DFT results

With DFT-r2SCAN, we obtain for ZrRe$_4$B$_4$ (P4$_2$/n, tetragonal) a volume per atom of 12.6 Å3/atom.